DFT results

r²SCAN predicts that S at the O position neighboring Zr at the Hf position (SO–ZrHf) in baddeleyite-type HfO2 (net charge +2, at the O lattice position having 3 Hf atoms 2.04 to 2.14 Å away) has a Bader charge of O (one atom 3.1 Å from the defect's centre) of -1.34 e, a Bader charge of Hf (one atom 3.2 Å from the defect's centre) of 2.63 e, a Bader charge of O (mean over 3 atoms 3.3 Å from the defect's centre) of -1.32 e, a Bader charge of O (one atom 3.4 Å from the defect's centre, the lower in value of 2 sorts there) of -1.33 e, a Bader charge of O (one atom 3.4 Å from the defect's centre, the higher in value of 2 sorts there) of -1.27 e and a Bader charge of O (one atom 3.8 Å from the defect's centre) of -1.28 e.
r2SCAN on r2SCAN+rVV10 geometries gives an O atom (bonded to C and Si, and to Ti of the surface; O-C 1.43 Å, O-Si 1.70 Å, O-surface Ti 2.21 Å) of intact adsorbed Si(OEt)4 on pristine TiN(100) (adsorption density 0.86 nm⁻²) (remark: the hole is probably overscreened in this small cell) a Bader charge of O (with the core hole, counting its charge) of -0.81 e and an adsorbate's gain of Bader electrons with the core hole (which overstates the charge transfer) of 0.39.
r²SCAN gives Si at the La position neighboring Si at the La position (SiLa–SiLa) in A-type La2O3 (charge 0, atom: O with 1 Si at 1.64 Å and 3 La at 2.51 to 3.27 Å, 1.6 Å from the defect) a Bader charge of O (ground state) of -1.54 e and a change in the Bader charge of O (from the perfect crystal) of -0.18 e.
r2SCAN on r2SCAN+rVV10 geometries predicts that a surface O atom (bonded to H and Si, and to Hf of the adsorbate; 0.1 Å above the adsorbate-free surface's top heavy atom) beside the adsorbed product of the step O-Hf(NEtMe)3* + HCOOH → O-Hf(NEtMe)2(O2CH)* + HNEtMe (earlier: Hf(NEtMe)4 binds at O-H and loses NEtMe as HNEtMe) on α-cristobalite SiO2(101) with 4.9 single silanols per nm² (coverage 0.61 per nm²) (remark: the product may have lower forms) has a Bader charge of O (ground state) of -1.44 e and a Bader charge of O (with the core hole, counting its charge) of -0.87 e.
r2SCAN on r2SCAN+rVV10 geometries gives a surface O atom (bonded to H and 2 Zr, and to Zr of the adsorbate; level with the adsorbate-free surface's top heavy atom) beside the adsorbed product of the step O-H* + ZrCp(NMe2)3 → O-Zr(C5H5)(NMe2)2* + HNMe2 on (001)-oriented monoclinic ZrO2 after surface hydroxylation (7.5 × 10¹⁴ OH/cm² in bridging sites) (adsorption density 0.93 nm⁻²) (remark: the product may have lower forms) a Bader charge of O (ground state) of -1.37 e and a Bader charge of O (with the core hole, counting its charge) of -0.88 e.
r2SCAN on r2SCAN+rVV10 geometries predicts that a surface O atom (bonded to Zn, and to Ga of the adsorbate; accepting an H bond from O; 0.6 Å above the adsorbate-free surface's top heavy atom) beside the adsorbed product of the step O-H* + Ga(NMe2)3 → O-Ga(NMe2)2* + HNMe2 on hydroxylated wurtzite ZnO(0001) (5.6 bridging OH/nm²) (adsorption density 0.92 nm⁻²) (remark: the slab has an unscreened polarization field; the product may have lower forms) has a Bader charge of O (ground state) of -1.28 e and a Bader charge of O (with the core hole, counting its charge) of -0.77 e.
r²SCAN predicts that Au at the Mg position (AuMg) in periclase (MgO) (charge +3, atom: O with 1 Au at 2.02 Å and 5 Mg at 2.17 to 2.29 Å, 2.0 Å from the defect) has a Bader charge of O (ground state) of -1.28 e.
r²SCAN gives Mg on Hf's site next to Ta on Hf's site in HfZrO4 (space group Pc) (polar orthorhombic phase, Hf and Zr in alternate (001) planes, charge -1, atom: O with 1 Ta at 1.87 Å, 1 Zr at 2.22 Å and 1 Mg at 2.28 Å, 1.9 Å from the defect) a Bader charge of O (ground state) of -1.24 e and a change in the Bader charge of O (from the perfect crystal) of 0.08 e.
r2SCAN on r2SCAN+rVV10 geometries gives an O atom (bonded to C) of intact adsorbed CO on clean (101)-oriented anatase-type TiO2 surface (adsorption density 0.86 nm⁻²) (remark: less sure, as electrons probably drifted into a level that the hole pulls down) a Bader charge of O (with the core hole, counting its charge) of -0.62 e and an adsorbate's gain of Bader electrons with the core hole (which overstates the charge transfer) of 0.40.
r2SCAN on r2SCAN+rVV10 geometries gives an O atom (bonded to 2 Si of the surface; one of 2 alike) of reacted RuO4 (split into HORu (with H from the slab, on C) and 3 × O (on Si)) on fully CH3-functionalized Si(111), one CH3 per top-layer atom (adsorption density 0.87 nm⁻²) (remark: other products may be lower) a Bader charge of O (ground state) of -1.65 e, a Bader charge of O (with the core hole, counting its charge) of -0.97 e, an adsorbate's gain of Bader electrons with the core hole (which overstates the charge transfer) of 0.28 and a range of the initial-state O 1s shifts over the like atoms (highest less lowest) of 0.09 eV.
r2SCAN on r2SCAN+rVV10 geometries predicts that an O atom (in Cl2OV; bonded to V; accepting an H bond from O) of the adsorbed product of the step O-H* + VOCl3 → O-VOCl2* + HCl on hydroxylated α-Al2O3(0001), with 15.3 bridging OH per nm² (coverage 0.73 per nm²) (remark: the product may have lower forms; less sure, as electrons probably drifted into a level that the hole pulls down) has a Bader charge of O (with the core hole, counting its charge) of -0.50 e and an adsorbate's gain of Bader electrons with the core hole (which overstates the charge transfer) of 0.39.